orthorhombic C3MoSc2 (#55); r2SCAN meta-GGA; mean Bader basin volume V_Bader of Sc 9.7 Å³; mean Bader basin volume V_Bader of Mo 13.4 Å³; mean Bader basin volume V_Bader of C 13.0 Å³